First-principles data

Within PET-OMAD-S+D3(BJ) (machine-learned potential), the gallium aluminum selenide Ga5Al3Se8 (P3m1, #156) is found to have a frequency of the lowest Γ-point optical mode (negative values denote imaginary frequencies) of 15.59 1/cm.

Within SevenNet-0+D3(BJ) (machine-learned potential), the sodium lithium telluride NaLiTe2 (P6_3/mmc, #194) (under 1.5 GPa pressure) (remark: doubtful: it relaxed to a cell whose proportions differ from the given one's by over 8%) is found to have a frequency of the lowest Γ-point optical mode (negative values denote imaginary frequencies) of 17.13 1/cm.

A sheet of WO2 was studied in DFT (PBE), where its frequency of the lowest Γ-point optical mode (negative values denote imaginary frequencies) equals 472.2 1/cm.

the scandium aluminum nitride Sc3AlN4 (Cmmm, #65) was studied in DFT (PBEsol), where its frequency of the lowest Γ-point optical mode (negative values denote imaginary frequencies) equals 177.9 1/cm.

PbSiGe2 (R3m, #160) was studied in PET-OMat-S (machine-learned potential), where its frequency of the lowest Γ-point optical mode (negative values denote imaginary frequencies) equals 41.68 1/cm.

Within DFT (PBEsol), a free-standing 2D crystal of copper tungsten sulfide Cu2WS4 (in-plane ε_xx = ε_yy = +2%) is found to have a frequency of the lowest Γ-point optical mode (negative values denote imaginary frequencies) of 91.43 1/cm.

MoHfCN (P3m1, #156) was studied in MACE-MPA-0 (machine-learned potential) (remark: doubtful: it relaxed to a cell whose proportions differ from the given one's by over 8%), where its frequency of the lowest Γ-point optical mode (negative values denote imaginary frequencies) equals 105.8 1/cm.

Within r2SCAN meta-GGA, B2 AlRu (Pm-3m, #221) (under biaxial strain of -2.4% in the (001) plane) is found to have a frequency of the lowest Γ-point optical mode (negative values denote imaginary frequencies) of 337.6 1/cm.